First-principles data

α-Al2O3, C–O defect pair (C_Al–O_i), charge +2, spin 1/2, about C1 symmetry, nucleus: Al with 6 O at 1.82 to 2.00 Å, 1.92 Å from the atom with the most spin | hybrid DFT (HSE06) (remark: the sign means little, as η is near 1) | ²⁷Al quadrupolar coupling constant -3.44 MHz | ηQ 0.95
wurtzite AlN (P63mc), vacancy of Al, charge -1, spin 1, about Cs symmetry, nucleus: Al with 4 N at 1.87 to 1.93 Å, 1.87 Å from the atom with the most spin, mean of 2 alike | DD-PBE0 on HSE06 geometries | ²⁷Al quadrupolar coupling constant 6.30 MHz | spin density integrated over the atom's Voronoi cell -0.003 electrons